Relaxed structures from a DFT study of W(NtBu)2(NMe2)2 adsorbed on fluorinated wurtzite ZnO(10-10), with 11.9 F per nm²

They can include metastable forms and reference structures, such as a clean host or a free molecule. Learned potentials proposed many of the starting structures, and made any amorphous part.

A slab (C12F48H30N4O72WZn96), relaxed in r2SCAN+rVV10 with the first 108 atoms held:
263
Lattice="13.9097 0 0 -5.8234 14.46 0 0 0 37" pbc="T T F"
F 13.657 0.016 5
F 5.731 2.426 5
F 11.716 4.836 5
F 3.79 7.246 5
F 9.775 9.656 5
F 1.849 12.066 5
F 2.727 1.533 5.566
F 8.711 3.943 5.566
F 0.785 6.353 5.566
F 6.77 8.763 5.566
F -1.156 11.173 5.566
F 4.829 13.583 5.566
Zn 1.245 0.408 6.164
Zn 7.229 2.818 6.164
Zn -0.696 5.228 6.164
Zn 5.288 7.638 6.164
Zn -2.637 10.048 6.164
Zn 3.347 12.458 6.164
Zn 4.421 1.987 6.353
Zn 10.405 4.397 6.353
Zn 2.48 6.807 6.353
Zn 8.464 9.217 6.353
Zn 0.539 11.627 6.353
Zn 6.523 14.037 6.353
O 8.132 1.248 6.753
O 0.207 3.658 6.753
O 6.191 6.068 6.753
O -1.734 8.478 6.753
O 4.25 10.888 6.753
O -3.675 13.298 6.753
F 5.126 0.111 6.923
F 11.11 2.521 6.923
F 3.185 4.931 6.923
F 9.169 7.341 6.923
F 1.244 9.751 6.923
F 7.228 12.161 6.923
Zn 7.046 0.009 7.645
O 13.606 0.582 7.563
Zn -0.88 2.418 7.645
O 5.681 2.992 7.563
Zn 5.105 4.829 7.645
O 11.665 5.402 7.563
Zn -2.821 7.239 7.645
O 3.74 7.812 7.563
Zn 3.163 9.649 7.645
O 9.724 10.222 7.563
Zn -4.762 12.059 7.645
O 1.798 12.632 7.563
Zn 9.713 1.339 7.679
Zn 1.788 3.749 7.679
Zn 7.772 6.159 7.679
Zn -0.153 8.569 7.679
Zn 5.831 10.979 7.679
Zn -2.094 13.389 7.679
F 2.922 2.118 7.988
F 8.906 4.528 7.988
F 0.981 6.938 7.988
F 6.965 9.348 7.988
F -0.961 11.758 7.988
F 5.024 14.168 7.988
Zn 13.888 0.024 9.412
Zn 5.962 2.434 9.412
Zn 11.947 4.844 9.412
Zn 4.021 7.254 9.412
Zn 10.005 9.664 9.412
Zn 2.08 12.074 9.412
O 6.696 0.603 9.505
O 12.681 3.013 9.505
O 4.755 5.423 9.505
O 10.739 7.833 9.505
O 2.814 10.243 9.505
O 8.798 12.653 9.505
O 9.691 1.833 9.573
O 1.766 4.242 9.573
O 7.75 6.652 9.573
O -0.175 9.062 9.573
O 5.809 11.473 9.573
O -2.116 13.883 9.573
Zn 3 1.22 9.766
Zn 8.985 3.63 9.766
Zn 1.059 6.04 9.766
Zn 7.043 8.45 9.766
Zn -0.882 10.86 9.766
Zn 5.102 13.27 9.766
Zn 8.406 0.615 10.447
Zn 11.454 1.827 10.44
Zn 0.481 3.025 10.447
Zn 3.529 4.237 10.44
Zn 6.465 5.435 10.447
Zn 9.513 6.647 10.44
Zn -1.46 7.845 10.447
Zn 1.588 9.057 10.44
Zn 4.524 10.255 10.447
Zn 7.572 11.467 10.44
Zn -3.401 12.665 10.447
Zn -0.353 13.877 10.44
O 12.227 0.025 10.519
O 1.209 1.193 10.48
O 4.302 2.435 10.519
O 7.193 3.603 10.48
O 10.286 4.845 10.519
O -0.732 6.013 10.48
O 2.361 7.255 10.519
O 5.252 8.423 10.48
O 8.345 9.665 10.519
O -2.673 10.833 10.48
O 0.42 12.075 10.519
O 3.311 13.243 10.48
O 5.277 0.014 12.312
Zn 1.442 0.601 12.347
O 8.172 1.183 12.338
O 11.263 2.399 12.316
Zn 7.422 3.002 12.345
O 0.221 3.575 12.33
O 3.291 4.855 12.289
Zn -0.509 5.41 12.337
O 6.209 6.024 12.336
O 9.306 7.256 12.3
O -1.722 8.394 12.316
O 1.346 9.634 12.303
Zn -2.426 10.229 12.341
O 7.375 12.028 12.333
Zn 3.53 12.653 12.349
O -3.637 13.23 12.343
Zn 4.531 1.824 12.375
Zn 10.531 4.217 12.368
Zn 2.6 6.693 12.394
Zn 5.47 7.854 12.354
Zn 8.575 9.076 12.383
O 4.27 10.807 12.377
Zn 0.665 11.476 12.377
Zn 6.653 13.864 12.361
Zn 8.02 6 13.002
Zn 9.952 1.205 13.086
Zn 2.018 3.626 13.05
Zn 0.062 8.434 13.097
Zn 6.051 10.86 13.13
Zn -1.837 13.246 13.054
O 2.744 1.822 13.213
O 8.741 4.212 13.187
O 0.797 6.627 13.186
O -1.126 11.447 13.213
O 4.867 13.859 13.188
O 13.677 0.57 13.344
O 5.733 3.026 13.303
O 11.725 5.404 13.334
O 6.782 9.045 13.282
O -4.102 10.228 13.34
O 1.845 12.694 13.309
Zn 6.931 0.051 13.435
Zn 12.928 2.398 13.405
Zn 4.962 4.834 13.366
Zn 10.974 7.229 13.391
O 3.824 7.87 13.392
Zn -4.849 12.049 13.409
Zn 2.982 9.658 13.456
F 8.058 6.74 14.839
F -1.941 14.141 14.839
F 9.784 2.126 14.858
F 1.725 4.323 14.875
F -0.481 9.077 14.88
F 6.038 11.747 14.954
Zn 2.76 1.347 15.102
Zn 8.731 3.86 15.113
Zn 0.814 6.122 15.067
Zn 6.944 8.402 15.082
Zn -1.047 10.982 15.11
Zn 4.912 13.396 15.082
Zn 6.085 2.59 15.203
O 12.64 2.953 15.248
Zn -1.815 4.806 15.179
O 4.524 5.32 15.167
Zn 4.078 7.21 15.232
Zn -3.637 9.621 15.172
O 2.357 10.205 15.173
Zn 2.228 12.066 15.175
Zn -5.717 14.428 15.199
O 6.638 0.732 15.254
O 10.77 7.767 15.251
O 8.799 12.592 15.27
F 2.177 7.318 15.746
F 8.342 9.574 15.842
F 12.096 0.105 15.917
F 0.249 12.268 15.862
O 3.269 13.44 15.894
F 4.183 2.443 15.954
O 7.111 3.944 15.987
F 10.204 4.877 15.952
O 1.208 1.206 16.075
O -0.691 5.973 16.115
O -2.624 10.907 16.08
O 5.694 7.635 16.253
Zn 7.644 11.445 16.414
Zn -0.426 14.132 16.429
Zn 8.217 0.536 16.535
Zn 11.396 2.002 16.47
Zn 3.505 4.342 16.483
Zn 6.28 5.603 16.526
Zn 9.62 6.804 16.539
Zn -1.493 7.667 16.518
Zn 0.324 2.819 16.589
Zn -3.539 12.473 16.638
Zn 1.7 9.357 16.736
F 9.722 1.54 17.295
F 1.881 3.801 17.33
F 0.005 8.611 17.344
F 6.232 10.444 17.257
F -2.08 13.611 17.292
F 7.976 6.42 17.387
F 3.371 8.521 17.586
F 12.744 2.449 17.807
F 4.835 5.009 17.768
F -2.926 7.319 17.829
Zn 5.428 8.691 17.81
H 3.772 11.325 17.771
F 8.887 11.976 17.821
H 2.368 12.411 17.818
F 0.96 14.449 17.775
H 1.425 6.091 18.216
H 0.191 11.558 18.31
C 2.889 11.612 18.348
H 3.173 6.322 18.515
N 1.98 10.459 18.531
C 2.192 6.265 18.978
H 7.503 9.279 19.108
C 0.69 10.936 19.061
H 0.04 10.092 19.284
H 3.214 12.027 19.311
H 7.181 7.552 19.452
N 4.848 8.866 19.642
H 2.184 5.408 19.66
N 1.877 7.489 19.703
W 2.97 9.072 19.728
H -0.157 7.039 19.773
C 7.258 8.552 19.89
H 0.835 11.544 19.959
H 6.287 11.06 20.311
C 0.642 7.337 20.46
H 8.104 8.539 20.581
C 5.964 8.944 20.613
H 0.357 8.271 20.935
C 6.095 10.372 21.137
H 0.749 6.557 21.223
H 5.647 6.934 21.344
N 2.633 9.775 21.285
H 5.175 10.678 21.634
H 1.956 12.386 21.637
C 5.707 7.949 21.745
H 6.921 10.449 21.848
H 0.178 10.566 21.997
H 4.769 8.176 22.249
H 3.623 12.105 22.159
C 2.576 11.927 22.407
H 6.515 7.985 22.479
C 2.287 10.425 22.526
C 0.797 10.206 22.819
H 0.587 9.149 22.983
H 2.36 12.416 23.358
H 4.178 10.014 23.528
H 2.954 8.749 23.736
C 3.115 9.826 23.669
H 0.52 10.753 23.722
H 2.808 10.28 24.613

A slab (C12F48H30N4O72WZn96), relaxed in r2SCAN+rVV10 with the first 108 atoms held:
263
Lattice="13.9097 0 0 -5.8234 14.46 0 0 0 37" pbc="T T F"
F 13.657 0.016 5
F 5.731 2.426 5
F 11.716 4.836 5
F 3.79 7.246 5
F 9.775 9.656 5
F 1.849 12.066 5
F 2.727 1.533 5.566
F 8.711 3.943 5.566
F 0.785 6.353 5.566
F 6.77 8.763 5.566
F -1.156 11.173 5.566
F 4.829 13.583 5.566
Zn 1.245 0.408 6.164
Zn 7.229 2.818 6.164
Zn -0.696 5.228 6.164
Zn 5.288 7.638 6.164
Zn -2.637 10.048 6.164
Zn 3.347 12.458 6.164
Zn 4.421 1.987 6.353
Zn 10.405 4.397 6.353
Zn 2.48 6.807 6.353
Zn 8.464 9.217 6.353
Zn 0.539 11.627 6.353
Zn 6.523 14.037 6.353
O 8.132 1.248 6.753
O 0.207 3.658 6.753
O 6.191 6.068 6.753
O -1.734 8.478 6.753
O 4.25 10.888 6.753
O -3.675 13.298 6.753
F 5.126 0.111 6.923
F 11.11 2.521 6.923
F 3.185 4.931 6.923
F 9.169 7.341 6.923
F 1.244 9.751 6.923
F 7.228 12.161 6.923
Zn 7.046 0.009 7.645
O 13.606 0.582 7.563
Zn -0.88 2.418 7.645
O 5.681 2.992 7.563
Zn 5.105 4.829 7.645
O 11.665 5.402 7.563
Zn -2.821 7.239 7.645
O 3.74 7.812 7.563
Zn 3.163 9.649 7.645
O 9.724 10.222 7.563
Zn -4.762 12.059 7.645
O 1.798 12.632 7.563
Zn 9.713 1.339 7.679
Zn 1.788 3.749 7.679
Zn 7.772 6.159 7.679
Zn -0.153 8.569 7.679
Zn 5.831 10.979 7.679
Zn -2.094 13.389 7.679
F 2.922 2.118 7.988
F 8.906 4.528 7.988
F 0.981 6.938 7.988
F 6.965 9.348 7.988
F -0.961 11.758 7.988
F 5.024 14.168 7.988
Zn 13.888 0.024 9.412
Zn 5.962 2.434 9.412
Zn 11.947 4.844 9.412
Zn 4.021 7.254 9.412
Zn 10.005 9.664 9.412
Zn 2.08 12.074 9.412
O 6.696 0.603 9.505
O 12.681 3.013 9.505
O 4.755 5.423 9.505
O 10.739 7.833 9.505
O 2.814 10.243 9.505
O 8.798 12.653 9.505
O 9.691 1.833 9.573
O 1.766 4.242 9.573
O 7.75 6.652 9.573
O -0.175 9.062 9.573
O 5.809 11.473 9.573
O -2.116 13.883 9.573
Zn 3 1.22 9.766
Zn 8.985 3.63 9.766
Zn 1.059 6.04 9.766
Zn 7.043 8.45 9.766
Zn -0.882 10.86 9.766
Zn 5.102 13.27 9.766
Zn 8.406 0.615 10.447
Zn 11.454 1.827 10.44
Zn 0.481 3.025 10.447
Zn 3.529 4.237 10.44
Zn 6.465 5.435 10.447
Zn 9.513 6.647 10.44
Zn -1.46 7.845 10.447
Zn 1.588 9.057 10.44
Zn 4.524 10.255 10.447
Zn 7.572 11.467 10.44
Zn -3.401 12.665 10.447
Zn -0.353 13.877 10.44
O 12.227 0.025 10.519
O 1.209 1.193 10.48
O 4.302 2.435 10.519
O 7.193 3.603 10.48
O 10.286 4.845 10.519
O -0.732 6.013 10.48
O 2.361 7.255 10.519
O 5.252 8.423 10.48
O 8.345 9.665 10.519
O -2.673 10.833 10.48
O 0.42 12.075 10.519
O 3.311 13.243 10.48
O 5.258 0.025 12.299
Zn 1.432 0.616 12.348
O 8.143 1.169 12.314
O 11.202 2.41 12.292
Zn 7.436 3.004 12.344
O 3.329 4.818 12.323
O 6.235 6.004 12.343
O 9.329 7.233 12.315
Zn 5.484 7.832 12.347
O -1.691 8.408 12.34
O 1.399 9.635 12.318
Zn -2.441 10.227 12.346
O 4.266 10.815 12.328
O 7.345 12.078 12.29
Zn 3.536 12.648 12.34
O -3.661 13.245 12.336
Zn 4.527 1.844 12.383
O 0.229 3.588 12.366
Zn 10.537 4.26 12.384
Zn -0.52 5.433 12.354
Zn 2.586 6.647 12.376
Zn 8.58 9.043 12.376
Zn 0.661 11.452 12.371
Zn 6.64 13.907 12.384
Zn 6.066 10.846 13.037
Zn -1.849 13.231 13.007
Zn 9.926 1.205 13.088
Zn 2.014 3.636 13.113
Zn 8.031 6.012 13.063
Zn 0.086 8.451 13.095
O 8.745 4.212 13.215
O 0.8 6.638 13.22
O 6.791 9.047 13.212
O -1.128 11.443 13.193
O 4.85 13.861 13.202
O 2.731 1.818 13.274
O 5.752 3.011 13.331
O 3.804 7.819 13.333
O 9.787 10.231 13.316
O 1.857 12.641 13.33
Zn 6.928 0.005 13.39
O -0.23 0.639 13.37
Zn 12.855 2.438 13.411
Zn 5.01 4.833 13.403
O -2.184 5.452 13.35
Zn -2.93 7.274 13.443
Zn 3.061 9.65 13.417
Zn 9.018 12.035 13.366
F 7.929 6.933 14.836
F -1.842 13.989 14.835
F 9.387 1.814 14.889
F 2.006 4.555 14.903
F -0.063 9.382 14.867
F 5.784 11.551 14.857
Zn 2.879 1.194 15.088
O 12.174 2.929 15.123
Zn 8.845 3.732 15.111
Zn 0.81 6.147 15.111
Zn 6.807 8.603 15.112
Zn -1.148 11.097 15.124
Zn 4.859 13.315 15.072
O 6.714 0.553 15.239
Zn 6.204 2.4 15.164
Zn -1.839 4.793 15.232
Zn 4.144 7.229 15.188
Zn -3.767 9.806 15.228
Zn 2.216 12.068 15.188
O 8.596 12.529 15.168
Zn -5.741 14.411 15.168
O 4.767 5.398 15.265
O -3.2 7.947 15.262
O 2.776 10.219 15.261
F 4.266 2.38 15.839
F 2.203 7.359 15.846
F 10.096 5.057 15.853
F 6.292 14.415 15.856
F 8.226 9.696 15.969
O -2.765 11.188 16.001
F 0.325 12.129 15.954
O 7.251 3.669 16.051
O -0.768 6.088 16.054
O 5.246 8.459 16.075
O 3.334 13.264 16.093
O 1.6 0.465 16.249
Zn 3.596 4.272 16.395
Zn 9.42 6.912 16.426
Zn 8.389 0.494 16.543
Zn 1.518 9.231 16.451
Zn 7.542 11.612 16.518
Zn -3.603 12.853 16.54
Zn -0.249 14.06 16.529
Zn 11.628 1.861 16.567
Zn 6.354 5.244 16.603
Zn -1.665 7.676 16.6
Zn 4.361 10.064 16.612
F 2.117 3.381 17.211
F 9.945 1.455 17.346
F 7.757 6.41 17.285
F -0.138 8.706 17.29
F 5.887 11.101 17.322
F -1.898 13.667 17.371
Zn 1.23 1.661 17.718
F 13.21 1.651 17.669
F 6.926 0.17 17.812
F 4.91 4.662 17.797
F 10.741 7.311 17.8
F 2.871 9.603 17.804
F 8.841 12.339 17.786
H -1.752 4.431 17.869
H 2.998 6.217 18.083
H 1.302 5.653 18.166
H 10.617 4.67 18.723
C 2.138 6.041 18.746
H 11.388 3.073 18.755
C 11.575 4.15 18.752
H 3.86 2.364 19.061
H 3.678 0.6 19.172
H -0.893 6.441 19.206
H 1.861 7.018 19.162
C 3.381 1.554 19.617
N 1.904 1.708 19.57
N 2.523 5.111 19.799
H -4.335 14.097 19.814
N -0.226 3.984 19.932
H 4.52 5.74 19.883
C -1.552 4.54 20.013
C -1.411 6.065 20.09
H -2.391 6.54 20.139
C 1.259 0.591 20.301
H 0.177 0.729 20.305
W 1.433 3.606 20.36
C 3.665 5.619 20.554
H 3.73 1.581 20.655
H -0.829 6.34 20.972
H 3.427 6.595 20.996
H 11.591 2.921 21.233
H 1.617 0.558 21.335
C 11.634 4.011 21.253
H 10.614 4.399 21.29
H 3.936 4.926 21.347
N 1.702 3.421 22.085
H 12.158 4.325 22.157
H -0.555 2.712 23.355
H 0.166 5.155 23.433
C 1.482 3.435 23.508
H 0.65 1.434 23.569
H 1.874 5.562 23.654
H 3.087 2.024 23.879
C 0.37 2.446 23.866
H 3.591 3.72 23.936
C 1.09 4.855 23.929
C 2.79 3.025 24.194
H 0.19 2.451 24.943
H 0.939 4.905 25.01
H 2.666 3.026 25.279

The free adsorbate (C12H30N4W), relaxed in r2SCAN+rVV10:
47
C12H30N4W
W -0.425 -0.153 -0.629
C -1.219 2.478 2.181
C -1.315 0.948 2.202
C -2.699 0.518 2.702
C -0.23 0.369 3.114
N -1.144 0.458 0.863
H -1.982 2.897 1.524
H -0.24 2.786 1.809
H -1.359 2.886 3.184
H -2.776 -0.57 2.711
H -2.875 0.888 3.715
H -3.478 0.914 2.048
H 0.757 0.673 2.761
H -0.275 -0.721 3.108
H -0.358 0.72 4.14
C 2.812 -1.522 0.942
C 2.689 -0.493 -0.187
C 3.133 0.887 0.308
C 3.554 -0.921 -1.379
N 1.32 -0.425 -0.618
H 2.192 -1.225 1.789
H 2.475 -2.501 0.597
H 3.849 -1.606 1.275
H 3.027 1.626 -0.489
H 2.514 1.201 1.15
H 4.178 0.866 0.629
H 3.234 -1.897 -1.747
H 4.605 -0.986 -1.089
H 3.463 -0.199 -2.192
C -0.652 -2.948 -1.767
N -1.279 -1.881 -1.01
C -2.61 -2.248 -0.567
H -1.223 -3.176 -2.677
H 0.36 -2.669 -2.056
H -0.602 -3.87 -1.17
H -3.27 -2.448 -1.421
H -3.049 -1.449 0.028
H -2.579 -3.16 0.045
C -1.931 2.068 -2.025
N -0.784 1.18 -2.027
C 0.058 1.396 -3.188
H -2.53 1.917 -1.129
H -2.568 1.894 -2.902
H -1.609 3.119 -2.054
H 0.932 0.748 -3.153
H 0.4 2.44 -3.232
H -0.49 1.19 -4.118
